Simulation summary

Ta2NbW3Mo6 (Immm), (001) slab, 13.4 Å film by r2SCAN (remark: doubtful) => density of states within about 0.2 eV of the Fermi level 0.566 states/eV per atom
MoNi2 (P6/mmm), (11-20) slab, 10.1 Å film by r2SCAN => density of states within about 0.2 eV of the Fermi level 1.109 states/eV per atom
Mg2Rh3In (Cmmm), (100) surface, 11.0 Å film by HSEsol => density of states within about 0.2 eV of the Fermi level 0.357 states/eV per atom
Zr2TaRh (P4/mmm), (110) surface, 4.6 Å film by PBEsol => density of states within about 0.2 eV of the Fermi level 1.094 states/eV per atom
Au6In2Sn (C2/m), (010) slab, 8.0 Å film by PBEsol (remark: doubtful) => density of states within about 0.2 eV of the Fermi level 0.331 states/eV per atom
ZrTi4Ir (C2/m), (010) surface, 9.0 Å film by LDA => density of states within about 0.2 eV of the Fermi level 1.385 states/eV per atom
Sc2GeS (R-3m), (10-10) surface, 4.3 Å film by r2SCAN => density of states within about 0.2 eV of the Fermi level 0.467 states/eV per atom
Sr2GaSbP (P21/m) by HSE06 => density of states within about 0.2 eV of the Fermi level 0.328 states/eV per atom
Mg2Y6C (C2/m), (001) slab, 22.7 Å film by PBEsol => density of states within about 0.2 eV of the Fermi level 1.299 states/eV per atom
Ta2Mo3 (P4/mmm), (001) slab, 8.0 Å film by r2SCAN => density of states within about 0.2 eV of the Fermi level 1.463 states/eV per atom
Rh2In2Sn (P4/mbm), (100) slab, 10.6 Å film by PBEsol => density of states within about 0.2 eV of the Fermi level 0.616 states/eV per atom
VNi8 (I4/mmm) by PBEsol => density of states within about 0.2 eV of the Fermi level 1.241 states/eV per atom, spin polarisation near the Fermi level -29.80 %, shear modulus (Hill average) 104.4 GPa, Young's modulus (Hill average) 273.1 GPa, elastic constant C11 404.5 GPa, elastic constant C12 106.0 GPa